Relaxed structures from a DFT study of Cu on Ge's site at the Lomer edge dislocation in Ge (Fd-3m)

They can include metastable forms and reference structures, such as a clean host or a free molecule. Learned potentials proposed many of the starting structures, and made any amorphous part.

The defect in the dipole's cell (CuGe559, charge +1, net moment 0.2 μB), relaxed in r2SCAN:
560
Lattice="19.962 -20.1924 -2.0262 19.9653 20.1924 1.9898 0 0 16.0607" pbc="T T T"
Ge 20.046 -18.036 -0.017
Ge 22.149 -16.593 -0.024
Ge 18.163 -16.548 -0.021
Ge 20.494 -12.266 -0.021
Ge 24.501 -12.268 -0.025
Ge 16.595 -12.203 -0.016
Ge 12.663 -12.077 -0.012
Ge 10.639 -10.762 -0.01
Ge 14.667 -10.754 -0.016
Ge 18.566 -10.784 -0.019
Ge 22.502 -10.814 -0.023
Ge 26.569 -10.845 -0.026
Ge 8.646 -6.779 -0.005
Ge 12.651 -6.766 -0.012
Ge 16.542 -6.578 -0.005
Ge 20.406 -6.47 -0.017
Ge 24.435 -6.442 -0.024
Ge 28.565 -6.315 -0.032
Ge 32.657 -6.308 -0.031
Ge 10.644 -5.48 -0.011
Ge 6.776 -5.272 -0.008
Ge 14.517 -5.256 -0.012
Ge 18.382 -5.013 -0.001
Ge 22.347 -5.013 -0.014
Ge 26.418 -4.962 -0.029
Ge 34.812 -4.955 -0.03
Ge 30.61 -4.776 -0.029
Ge 9.399 -1.317 -0.013
Ge 11.893 -1.314 -0.012
Ge 5.639 -0.826 -0.003
Ge 15.658 -0.809 -0.018
Ge 1.605 -0.748 0.001
Ge 19.709 -0.727 -0.025
Ge 23.72 -0.7 0.004
Ge 37.489 -0.689 -0.031
Ge 27.827 -0.553 -0.022
Ge 33.383 -0.549 -0.029
Ge 19.678 -19.445 1.989
Ge 22.336 -15.158 1.985
Ge 18.357 -15.13 1.989
Ge 20.395 -13.696 1.985
Ge 24.424 -13.737 1.982
Ge 16.517 -13.576 1.989
Ge 10.646 -9.425 1.998
Ge 14.675 -9.411 1.992
Ge 18.572 -9.387 1.989
Ge 22.505 -9.358 1.984
Ge 26.571 -9.34 1.982
Ge 30.607 -9.337 1.978
Ge 8.621 -8.112 2
Ge 12.66 -8.1 1.993
Ge 16.602 -7.963 1.992
Ge 20.497 -7.903 1.988
Ge 24.507 -7.909 1.984
Ge 28.587 -7.827 1.98
Ge 10.65 -4.178 1.997
Ge 6.873 -3.909 2.001
Ge 14.433 -3.894 1.995
Ge 18.209 -3.567 2.013
Ge 22.191 -3.561 1.987
Ge 26.293 -3.506 1.972
Ge 34.946 -3.491 1.979
Ge 30.61 -3.239 1.976
Ge 8.874 -2.604 1.994
Ge 12.422 -2.602 1.997
Ge 5.191 -2.223 2.004
Ge 16.105 -2.198 1.994
Ge 20.11 -2.065 2.024
Ge 24.135 -2.1 2.025
Ge 37.141 -2.108 1.975
Ge 28.254 -1.974 1.981
Ge 32.973 -1.968 1.978
Ge 8.275 1.969 2.001
Ge 13.006 1.975 1.993
Ge 4.106 2.109 2.005
Ge 17.172 2.141 1.99
Ge 25.141 2.193 2.008
Ge 36.057 2.224 1.976
Ge 28.827 2.605 1.98
Ge 32.376 2.609 1.983
Ge 10.64 3.241 1.997
Ge 6.302 3.494 1.999
Ge 14.973 3.503 1.991
Ge 23.016 3.541 2.024
Ge 19.114 3.599 1.974
Ge 26.812 3.893 1.989
Ge 34.376 3.913 1.974
Ge 30.599 4.181 1.98
Ge 8.618 7.828 1.999
Ge 12.664 7.827 1.996
Ge 16.739 7.917 1.995
Ge 20.751 7.906 1.996
Ge 24.646 7.965 1.993
Ge 28.591 8.105 1.985
Ge 10.643 9.335 1.997
Ge 14.676 9.345 1.996
Ge 18.744 9.363 1.994
Ge 22.676 9.389 1.991
Ge 26.574 9.413 1.989
Ge 24.731 13.578 1.989
Ge 16.822 13.739 1.997
Ge 20.852 13.698 1.995
Ge 22.889 15.132 1.991
Ge 18.911 15.16 1.994
Ge 21.107 2.029 2.103
Ge 20.046 -18.036 3.998
Ge 22.15 -16.593 3.991
Ge 18.164 -16.549 3.994
Ge 20.495 -12.267 3.994
Ge 24.502 -12.268 3.99
Ge 16.595 -12.203 3.999
Ge 12.663 -12.078 4.002
Ge 10.639 -10.763 4.003
Ge 14.668 -10.755 3.997
Ge 18.567 -10.785 3.994
Ge 22.502 -10.813 3.99
Ge 26.57 -10.844 3.989
Ge 8.645 -6.779 4.008
Ge 12.649 -6.768 4.001
Ge 16.536 -6.585 3.996
Ge 20.409 -6.469 3.992
Ge 24.434 -6.438 3.99
Ge 28.563 -6.312 3.988
Ge 32.656 -6.306 3.986
Ge 10.643 -5.481 4.004
Ge 6.775 -5.271 4.008
Ge 14.515 -5.258 4
Ge 18.375 -5.024 3.994
Ge 22.348 -5.007 3.992
Ge 26.419 -4.956 3.989
Ge 34.812 -4.955 3.986
Ge 30.61 -4.773 3.987
Ge 9.402 -1.316 4.003
Ge 11.896 -1.313 4.005
Ge 5.639 -0.826 4.013
Ge 15.66 -0.803 3.999
Ge 1.605 -0.747 4.017
Ge 23.645 -0.687 3.99
Ge 37.49 -0.69 3.984
Ge 27.841 -0.562 3.989
Ge 19.77 -0.547 4.007
Ge 33.383 -0.549 3.986
Ge 7.866 0.551 4.008
Ge 13.422 0.563 4.002
Ge 3.759 0.69 4.011
Ge 17.529 0.734 4
Cu 21.731 0.733 3.995
Ge 25.592 0.755 3.991
Ge 35.609 0.827 3.982
Ge 29.363 1.311 3.985
Ge 31.853 1.322 3.99
Ge 10.64 4.777 4.005
Ge 6.435 4.957 4.008
Ge 14.843 4.96 4.002
Ge 18.897 5.015 3.996
Ge 22.872 5.015 3.996
Ge 26.734 5.262 3.991
Ge 34.473 5.274 3.985
Ge 30.606 5.484 3.988
Ge 8.591 6.309 4.007
Ge 12.69 6.31 4.004
Ge 16.82 6.45 4.001
Ge 20.843 6.469 3.999
Ge 24.708 6.581 3.996
Ge 28.6 6.771 3.991
Ge 32.603 6.782 3.984
Ge 14.676 10.849 4.003
Ge 18.744 10.817 4.002
Ge 22.68 10.787 3.998
Ge 26.581 10.758 3.995
Ge 24.652 12.206 3.995
Ge 16.745 12.271 4.003
Ge 20.751 12.269 4
Ge 12.667 12.368 4.004
Ge 23.084 16.55 4
Ge 19.098 16.595 4.004
Ge 21.201 18.037 3.997
Ge 21.088 2.02 5.892
Ge 19.677 -19.445 6.004
Ge 22.336 -15.158 6
Ge 18.357 -15.13 6.004
Ge 20.395 -13.696 6
Ge 24.424 -13.737 5.997
Ge 16.517 -13.576 6.004
Ge 10.646 -9.425 6.012
Ge 14.675 -9.411 6.004
Ge 18.572 -9.387 6.002
Ge 22.505 -9.359 5.998
Ge 26.572 -9.339 5.997
Ge 30.607 -9.336 5.996
Ge 8.622 -8.112 6.013
Ge 12.661 -8.1 6.007
Ge 16.603 -7.964 6
Ge 20.497 -7.903 5.997
Ge 24.507 -7.909 5.996
Ge 28.587 -7.827 5.997
Ge 10.647 -4.179 6.012
Ge 6.871 -3.91 6.016
Ge 14.429 -3.896 6.006
Ge 18.201 -3.573 5.975
Ge 22.189 -3.564 5.996
Ge 26.29 -3.506 6.005
Ge 34.945 -3.491 5.994
Ge 30.609 -3.238 5.997
Ge 8.873 -2.605 6.01
Ge 12.42 -2.603 6.013
Ge 5.19 -2.223 6.019
Ge 16.102 -2.2 6.003
Ge 20.103 -2.076 5.974
Ge 24.132 -2.101 5.958
Ge 37.141 -2.108 5.99
Ge 28.252 -1.974 5.996
Ge 32.973 -1.968 5.993
Ge 8.275 1.969 6.016
Ge 13.005 1.974 6.011
Ge 4.106 2.11 6.02
Ge 17.166 2.139 6.008
Ge 25.137 2.19 5.975
Ge 36.056 2.224 5.991
Ge 28.824 2.603 5.989
Ge 32.375 2.609 5.999
Ge 10.64 3.241 6.013
Ge 6.302 3.494 6.015
Ge 14.97 3.503 6.014
Ge 23.006 3.527 5.962
Ge 19.104 3.601 6.022
Ge 26.807 3.89 5.993
Ge 34.376 3.912 5.992
Ge 30.596 4.179 5.994
Ge 8.618 7.828 6.014
Ge 12.664 7.828 6.012
Ge 16.739 7.918 6.007
Ge 20.75 7.906 6.001
Ge 24.645 7.965 5.998
Ge 28.59 8.105 5.998
Ge 10.643 9.336 6.014
Ge 14.676 9.346 6.011
Ge 18.743 9.363 6.009
Ge 22.676 9.389 6.004
Ge 26.574 9.413 6
Ge 24.73 13.579 6.003
Ge 16.822 13.74 6.011
Ge 20.852 13.699 6.009
Ge 22.889 15.132 6.006
Ge 18.91 15.16 6.009
Ge 20.046 -18.036 8.013
Ge 22.15 -16.593 8.007
Ge 18.164 -16.548 8.009
Ge 20.494 -12.267 8.008
Ge 24.501 -12.268 8.005
Ge 16.595 -12.203 8.013
Ge 12.662 -12.077 8.016
Ge 10.639 -10.763 8.017
Ge 14.668 -10.755 8.01
Ge 18.567 -10.784 8.008
Ge 22.502 -10.814 8.005
Ge 26.569 -10.844 8.004
Ge 8.643 -6.782 8.023
Ge 12.648 -6.769 8.015
Ge 16.539 -6.58 7.998
Ge 20.405 -6.471 8.001
Ge 24.434 -6.443 8.004
Ge 28.564 -6.313 8.008
Ge 32.656 -6.305 8.002
Ge 10.642 -5.483 8.019
Ge 6.775 -5.273 8.022
Ge 14.516 -5.258 8.013
Ge 18.38 -5.016 7.99
Ge 22.347 -5.014 8
Ge 26.417 -4.961 8.007
Ge 34.812 -4.954 8.001
Ge 30.609 -4.775 8.003
Ge 9.398 -1.317 8.018
Ge 11.891 -1.315 8.021
Ge 5.638 -0.826 8.028
Ge 15.655 -0.81 8.014
Ge 1.605 -0.747 8.032
Ge 19.702 -0.736 8.018
Ge 23.719 -0.704 7.981
Ge 37.488 -0.689 7.999
Ge 27.826 -0.553 8
Ge 33.382 -0.549 8.001
Ge 7.865 0.551 8.023
Ge 13.421 0.556 8.017
Ge 3.759 0.69 8.027
Ge 17.535 0.703 8.005
Ge 21.577 0.782 7.99
Ge 25.593 0.818 7.999
Ge 35.608 0.827 7.997
Ge 29.355 1.317 7.999
Ge 31.848 1.319 8.004
Ge 10.64 4.777 8.022
Ge 6.435 4.958 8.023
Ge 14.841 4.963 8.02
Ge 18.89 5.039 8.016
Ge 22.859 5.004 7.98
Ge 26.73 5.259 7.998
Ge 34.472 5.275 8
Ge 30.604 5.483 8.001
Ge 8.591 6.309 8.023
Ge 12.688 6.312 8.022
Ge 16.81 6.462 8.021
Ge 20.844 6.476 8.009
Ge 24.7 6.572 7.991
Ge 28.597 6.77 8.002
Ge 32.602 6.782 7.997
Ge 18.744 10.819 8.016
Ge 22.68 10.788 8.01
Ge 26.58 10.759 8.006
Ge 14.676 10.85 8.018
Ge 24.652 12.206 8.009
Ge 16.745 12.273 8.018
Ge 20.752 12.27 8.015
Ge 12.667 12.369 8.02
Ge 19.097 16.595 8.019
Ge 23.083 16.55 8.016
Ge 21.201 18.037 8.012
Ge 19.677 -19.444 10.019
Ge 22.335 -15.157 10.016
Ge 18.357 -15.13 10.019
Ge 20.395 -13.695 10.015
Ge 24.424 -13.737 10.012
Ge 16.518 -13.574 10.02
Ge 10.645 -9.426 10.027
Ge 14.675 -9.408 10.016
Ge 18.57 -9.386 10.016
Ge 22.504 -9.36 10.012
Ge 26.571 -9.34 10.012
Ge 30.606 -9.336 10.012
Ge 8.617 -8.118 10.028
Ge 12.66 -8.1 10.022
Ge 16.605 -7.958 10.01
Ge 20.497 -7.903 10.012
Ge 24.505 -7.911 10.011
Ge 28.587 -7.828 10.013
Ge 10.643 -4.18 10.027
Ge 6.869 -3.911 10.031
Ge 14.425 -3.9 10.023
Ge 18.176 -3.628 10.014
Ge 22.162 -3.592 10.013
Ge 26.27 -3.493 10.009
Ge 34.943 -3.491 10.009
Ge 30.603 -3.237 10.01
Ge 8.869 -2.605 10.025
Ge 12.417 -2.606 10.028
Ge 5.189 -2.223 10.034
Ge 16.1 -2.211 10.019
Ge 20.057 -2.148 10.022
Ge 24.075 -2.1 10.006
Ge 37.139 -2.108 10.005
Ge 28.237 -1.964 10.01
Ge 32.97 -1.966 10.008
Ge 8.276 1.969 10.031
Ge 13.012 1.97 10.025
Ge 4.107 2.11 10.035
Ge 17.181 2.11 10.018
Ge 21.19 2.151 10.02
Ge 25.148 2.215 10.009
Ge 36.057 2.224 10.006
Ge 28.831 2.609 10.006
Ge 32.376 2.607 10.012
Ge 10.643 3.24 10.029
Ge 6.303 3.493 10.03
Ge 14.983 3.496 10.024
Ge 19.093 3.605 10.021
Ge 23.07 3.631 10.017
Ge 26.822 3.905 10.011
Ge 34.376 3.913 10.006
Ge 30.604 4.183 10.01
Ge 8.618 7.829 10.03
Ge 12.664 7.829 10.029
Ge 16.736 7.925 10.026
Ge 20.751 7.911 10.017
Ge 24.639 7.959 10.005
Ge 28.589 8.104 10.011
Ge 10.643 9.337 10.03
Ge 14.673 9.351 10.028
Ge 18.742 9.366 10.023
Ge 22.677 9.391 10.017
Ge 26.571 9.409 10.008
Ge 24.729 13.577 10.017
Ge 16.822 13.741 10.027
Ge 20.852 13.699 10.024
Ge 22.889 15.132 10.021
Ge 18.911 15.16 10.024
Ge 20.046 -18.036 12.029
Ge 22.15 -16.593 12.022
Ge 18.164 -16.548 12.024
Ge 20.493 -12.265 12.024
Ge 24.5 -12.268 12.02
Ge 16.594 -12.201 12.028
Ge 12.666 -12.073 12.033
Ge 10.64 -10.761 12.036
Ge 18.566 -10.78 12.025
Ge 22.501 -10.812 12.021
Ge 26.568 -10.845 12.019
Ge 14.672 -10.746 12.028
Ge 8.641 -6.784 12.038
Ge 12.646 -6.769 12.031
Ge 16.528 -6.599 12.027
Ge 20.402 -6.48 12.023
Ge 24.432 -6.446 12.021
Ge 28.557 -6.307 12.019
Ge 32.654 -6.305 12.017
Ge 10.639 -5.485 12.033
Ge 6.773 -5.274 12.037
Ge 14.513 -5.262 12.03
Ge 18.364 -5.046 12.025
Ge 22.344 -5.024 12.024
Ge 26.403 -4.95 12.02
Ge 34.811 -4.954 12.016
Ge 30.605 -4.772 12.018
Ge 9.398 -1.317 12.033
Ge 11.892 -1.316 12.035
Ge 5.639 -0.826 12.043
Ge 15.654 -0.818 12.028
Ge 1.605 -0.747 12.047
Ge 19.689 -0.742 12.025
Ge 23.726 -0.694 12.023
Ge 37.489 -0.689 12.014
Ge 27.825 -0.551 12.019
Ge 33.382 -0.549 12.016
Ge 7.865 0.551 12.038
Ge 13.423 0.554 12.032
Ge 3.759 0.69 12.042
Ge 17.531 0.699 12.029
Ge 21.573 0.752 12.026
Ge 25.598 0.828 12.023
Ge 35.609 0.827 12.012
Ge 29.356 1.32 12.015
Ge 31.848 1.32 12.02
Ge 10.642 4.776 12.036
Ge 6.435 4.957 12.038
Ge 14.849 4.956 12.032
Ge 18.903 5.034 12.028
Ge 22.886 5.055 12.027
Ge 26.738 5.266 12.02
Ge 34.473 5.274 12.015
Ge 30.61 5.486 12.018
Ge 8.592 6.309 12.037
Ge 12.693 6.308 12.034
Ge 16.816 6.457 12.032
Ge 20.848 6.487 12.029
Ge 24.724 6.604 12.025
Ge 28.604 6.775 12.02
Ge 32.607 6.786 12.015
Ge 26.574 10.749 12.024
Ge 18.745 10.818 12.032
Ge 22.681 10.786 12.028
Ge 14.674 10.854 12.034
Ge 24.652 12.204 12.023
Ge 16.745 12.272 12.033
Ge 20.752 12.269 12.03
Ge 12.665 12.37 12.035
Ge 23.082 16.55 12.031
Ge 19.096 16.595 12.034
Ge 21.2 18.037 12.027
Ge 19.678 -19.445 14.034
Ge 22.335 -15.157 14.031
Ge 18.357 -15.129 14.034
Ge 20.394 -13.695 14.03
Ge 24.424 -13.737 14.028
Ge 16.517 -13.574 14.034
Ge 10.648 -9.424 14.045
Ge 14.676 -9.407 14.042
Ge 18.57 -9.386 14.036
Ge 22.504 -9.36 14.03
Ge 26.572 -9.341 14.027
Ge 30.608 -9.338 14.022
Ge 8.622 -8.112 14.047
Ge 12.661 -8.098 14.04
Ge 16.605 -7.957 14.044
Ge 20.496 -7.903 14.035
Ge 24.505 -7.911 14.03
Ge 28.588 -7.829 14.023
Ge 10.644 -4.181 14.041
Ge 6.87 -3.911 14.046
Ge 14.427 -3.9 14.038
Ge 18.179 -3.626 14.033
Ge 22.163 -3.59 14.031
Ge 26.27 -3.493 14.03
Ge 34.943 -3.491 14.025
Ge 30.603 -3.237 14.025
Ge 8.87 -2.605 14.04
Ge 12.418 -2.606 14.042
Ge 5.189 -2.224 14.049
Ge 16.102 -2.21 14.038
Ge 20.059 -2.145 14.035
Ge 24.077 -2.098 14.042
Ge 37.14 -2.108 14.02
Ge 28.237 -1.964 14.029
Ge 32.971 -1.966 14.023
Ge 8.276 1.969 14.046
Ge 13.013 1.97 14.04
Ge 17.183 2.111 14.039
Ge 21.194 2.153 14.026
Ge 25.149 2.216 14.036
Ge 36.057 2.225 14.022
Ge 28.831 2.609 14.024
Ge 32.376 2.607 14.029
Ge 10.644 3.24 14.043
Ge 6.303 3.493 14.045
Ge 14.984 3.496 14.041
Ge 19.095 3.606 14.038
Ge 23.073 3.635 14.039
Ge 26.824 3.906 14.031
Ge 34.376 3.913 14.021
Ge 30.604 4.184 14.025
Ge 8.618 7.828 14.044
Ge 12.665 7.827 14.041
Ge 16.737 7.924 14.038
Ge 20.752 7.911 14.04
Ge 24.643 7.961 14.045
Ge 28.591 8.104 14.031
Ge 10.644 9.334 14.042
Ge 14.674 9.349 14.038
Ge 18.743 9.366 14.04
Ge 22.679 9.392 14.037
Ge 26.574 9.411 14.038
Ge 24.728 13.576 14.033
Ge 16.821 13.74 14.042
Ge 20.851 13.698 14.04
Ge 22.888 15.131 14.036
Ge 18.91 15.16 14.039
Ge 4.107 2.109 14.05
Ge 13.423 0.557 16.048
Ge 25.594 0.82 16.046
Ge 35.609 0.827 16.027
Ge 29.357 1.317 16.032
Ge 31.849 1.32 16.036
Ge 10.64 4.777 16.05
Ge 14.843 4.962 16.046
Ge 18.894 5.039 16.042
Ge 26.733 5.26 16.042
Ge 34.473 5.275 16.03
Ge 30.607 5.484 16.034
Ge 12.69 6.31 16.048
Ge 16.813 6.46 16.042
Ge 20.848 6.477 16.048
Ge 28.6 6.772 16.039
Ge 32.604 6.785 16.029
Ge 14.676 10.849 16.048
Ge 18.744 10.818 16.05
Ge 22.68 10.787 16.046
Ge 26.581 10.758 16.044
Ge 24.652 12.205 16.04
Ge 16.745 12.272 16.049
Ge 20.752 12.27 16.046
Ge 12.667 12.367 16.049
Ge 23.083 16.549 16.046
Ge 19.097 16.594 16.049
Ge 21.2 18.037 16.042
Ge 7.865 0.551 16.053
Ge 3.759 0.69 16.057
Ge 17.538 0.705 16.054
Ge 21.583 0.794 16.064
Ge 6.434 4.958 16.053
Ge 22.866 5.01 16.072
Ge 8.591 6.309 16.052
Ge 24.707 6.578 16.057
